Computed values

Task: estimate the r²SCAN+rVV10 result for a lone Rh atom adsorbed on F-covered Si(100)-2×1 (two F per dimer, one on each Si atom) (including any reaction with the surface) (remark: this method missed its lab check; an atom lies within the surface; it reacts with the surface, and a lower structure may well be missing).
Answer: binding energy against the free atom (positive if bound) 4.98 eV

Task: estimate the RPBE result for a single Cu adatom on Ru(0001), with a full layer of H in fcc hollows (unreacted with the surface) (remark: the same calculation in r2SCAN+rVV10 missed its lab check).
Answer: binding energy against the free atom (positive if bound) 1.89 eV

Q: What does r²SCAN+rVV10 give for a single Ru adatom on θ-TaN(0001), with a full layer of NH in the places of the next N (unreacted with the surface) (remark: this method missed its lab check; the program warned about an electronic state; the slab's magnetism may be an artefact; an idealized termination)?
A: The binding energy against the free atom (positive if bound) is 2.52 eV.

Q: What does r²SCAN+rVV10 give for an isolated Rh adatom on F-terminated TiN(111) (a full F monolayer in place of the next N layer) (including any reaction with the surface) (remark: this method missed its lab check; it reacts with the surface, and a lower structure may well be missing; an idealized termination)?
A: The binding energy against the free atom (positive if bound) is 2.38 eV.

Q: What does rev-vdW-DF2 give for a single adatom of W on a one-layer-thick WSe$_{2}$ sheet (unreacted with the surface) (remark: the same calculation in r2SCAN+rVV10 missed its lab check; rests on an intact structure that is metastable against reacting with the surface)?
A: The binding energy against the free atom (positive if bound) is 1.33 eV.

Q: What does HSE06+D3(BJ)//r²SCAN+rVV10 give for Co/β-Si$_{3}$N$_{4}$(0001) (single adatom, clean surface) (unreacted with the surface) (remark: the same calculation in r2SCAN+rVV10 missed its lab check; the surface is metastable, as it has a lower form)?
A: The binding energy against the free atom (positive if bound) is 4.00 eV.

Q: What does rev-vdW-DF2 give for a single Sb adatom on a free monolayer of MoS2, with one top S in 16 missing (unreacted with the surface) (remark: the same calculation in r2SCAN+rVV10 missed its lab check)?
A: The binding energy against the free atom (positive if bound) is 3.36 eV.

Task: estimate the DFT (PBEsol) result for a single Rh adatom on α-cristobalite SiO2(101) with 4.9 single silanols per nm² (unreacted with the surface) (remark: the same calculation in r2SCAN+rVV10 missed its lab check; may include a change of the surface itself).
Answer: binding energy against the free atom (positive if bound) 1.84 eV

Q: What does RPBE give for a single W atom adsorbed on Cu(111) (unreacted with the surface) (remark: the same calculation in r2SCAN+rVV10 missed its lab check)?
A: The binding energy against the free atom (positive if bound) is 2.62 eV.